4H-SiC in P63mc, In on Si's site, in its lowest form at each charge by r2SCAN (remark: not checked against measurements) => lowest principal elastic dipole moment at charge 0 (positive sign: defect expands the lattice) 9.5 eV, intermediate principal elastic dipole component, charge 0 (sign convention: positive = expansive) 17.2 eV, elastic dipole tensor, max. principal value (q = 0, > 0 for expansion) 17.4 eV
m-HfO2, (F_O–Si_Hf) defect complex, in its lowest form at each charge by HSE06 (remark: not checked against measurements) => P_min (q = -1, EF at VBM), lowest principal value of the elastic dipole tensor Pij (P > 0 for expansion) 5.4 eV, elastic dipole P_mid (intermediate eigenvalue, positive for outward expansion of the crystal), charge -1, EF = VBM 9.5 eV, P1 in the -1 charge state for EF = Ev (elastic dipole principal values ordered P1 ≥ P2 ≥ P3, positive for dilatation of the crystal) 14.6 eV
sapphire (Al2O3), O_i defect, in its lowest form at each charge by r2SCAN (remark: the supercell may bias an open shell's anisotropy; not checked against measurements) => P_min (q = +1, EF at VBM), lowest principal value of the elastic dipole tensor Pij (P > 0 for expansion) 8.9 eV, elastic dipole P_mid (intermediate eigenvalue, positive for outward expansion of the crystal), charge +1, EF = VBM 12.0 eV, P1 in the +1 charge state for EF = Ev (elastic dipole principal values ordered P1 ≥ P2 ≥ P3, positive for dilatation of the crystal) 26.9 eV
wurtzite AlN in P63mc, Li on Al's site next to a vacancy of N, in its lowest form at each charge by r2SCAN (remark: not checked against measurements) => P_min (q = +1, EF at VBM), lowest principal value of the elastic dipole tensor Pij (P > 0 for expansion) 8.2 eV, elastic dipole P_mid (intermediate eigenvalue, positive for outward expansion of the crystal), charge +1, EF = VBM 10.2 eV, P1 in the +1 charge state for EF = Ev (elastic dipole principal values ordered P1 ≥ P2 ≥ P3, positive for dilatation of the crystal) 13.3 eV
c-Si, (Ga_Si–V_Si) defect complex, in the lowest form on its migration path by r2SCAN (remark: this method missed its lab check) => lowest principal elastic dipole moment at charge 0 (positive sign: defect expands the lattice) -10.3 eV, intermediate principal elastic dipole component, charge 0 (sign convention: positive = expansive) -4.6 eV, elastic dipole tensor, max. principal value (q = 0, > 0 for expansion) 2.0 eV
β-Ga2O3 in C2/m, No. 12, C_i defect, in the lowest form on its migration path by HSE06 (remark: a rival form or path lies close; not checked against measurements) => P_min (q = +4, EF at VBM), lowest principal value of the elastic dipole tensor Pij (P > 0 for expansion) 10.1 eV, elastic dipole P_mid (intermediate eigenvalue, positive for outward expansion of the crystal), charge +4, EF = VBM 18.4 eV, P1 in the +4 charge state for EF = Ev (elastic dipole principal values ordered P1 ≥ P2 ≥ P3, positive for dilatation of the crystal) 24.7 eV